Calculated properties

compound, space group, system, theory, remark, result
Al4Cu5, I4/mmm, "Pd dopant on a Cu site (Pd(Cu)) (next to 4 Al and 8 Cu), 1 in 15", AM05, -, density of states within about 0.4 eV of the Fermi level 0.266 states/eV per atom
La2Au3AgAl4, C222, "In substituting for Al (site 2 of 3), 1 in 12", GGA-PBEsol, -, density of states within about 0.4 eV of the Fermi level 0.544 states/eV per atom
Zn4Ag8La, C2/m, "neutral interstitial Ag (Ag(i)), 26-atom cell", r²SCAN+D3(BJ)+SOC, -, density of states within about 0.4 eV of the Fermi level 0.352 states/eV per atom
GaInCu2Pd2Hf2, P-4m2, "neutral Hf monovacancy (V(Hf)) (14-fold site), 32-atom cell", rMS-RPBEl, -, density of states within about 0.4 eV of the Fermi level 0.430 states/eV per atom
Ni6CrSb, P4/mmm, "Fe dopant on a Ni site (Fe(Ni)) (next to 2 Cr, 8 Ni and 2 Sb), 1 in 24", GGA-PBEsol, doubtful, density of states within about 0.4 eV of the Fermi level 1.022 states/eV per atom; spin polarisation near the Fermi level 33.32 %; net spin moment of the cell 7.415 μB; largest spin moment on one atom 1.911 μB
Ni2ScSb, Fm-3m, -, WC, -, density of states within about 0.4 eV of the Fermi level 0.483 states/eV per atom
Cu2C3S3, P-1, -, SCAN+rVV10, "doubtful: the average over energy may be far from the value at the Fermi level itself, and can even change the other way", density of states within about 0.4 eV of the Fermi level 0.191 states/eV per atom
VHf2S3Se3, P1, -, rVV10, -, density of states within about 0.4 eV of the Fermi level 0.442 states/eV per atom; spin polarisation near the Fermi level 74.38 %; largest spin moment on one atom 1.155 μB
A15 V3Ge, Pm-3n, "Na substituting for Ge, 1 in 8", GGA-PBEsol, -, density of states within about 0.4 eV of the Fermi level 1.241 states/eV per atom
WV3Se8, Cm, -, r²SCAN+D3(BJ), -, density of states within about 0.4 eV of the Fermi level 0.267 states/eV per atom; spin polarisation near the Fermi level -0.46 %; largest spin moment on one atom 1.133 μB
Rh3VY2, R-3m, -, GGA-PBEsol, -, density of states within about 0.4 eV of the Fermi level 0.628 states/eV per atom
Mo3NbTi4C4, R3m, "neutral antisite Mo on the Ti sublattice (Mo(Ti)) (site 1 of 2), 24-atom cell", GGA-PBEsol, -, density of states within about 0.4 eV of the Fermi level 0.795 states/eV per atom
TiZrHfTe6, P3m1, "neutral interstitial Zr (Zr(i)), 36-atom cell", optB88-vdW, -, density of states within about 0.4 eV of the Fermi level 0.482 states/eV per atom
Pd4HfCa3, P4/mmm, -, r²SCAN+SOC, doubtful, density of states within about 0.4 eV of the Fermi level 0.485 states/eV per atom
AlCo4Nb, F-43m, "Cd dopant on an Al site (Cd(Al)), 1 in 4", HSE, -, density of states within about 0.4 eV of the Fermi level 0.372 states/eV per atom; spin polarisation near the Fermi level -21.54 %; net spin moment of the cell 24.12 μB; largest spin moment on one atom 1.990 μB
MoW4Ta, P2_1/m, "Ti dopant on a Ta site (Ti(Ta)), 1 in 4", r²SCAN+SOC, -, density of states within about 0.4 eV of the Fermi level 0.395 states/eV per atom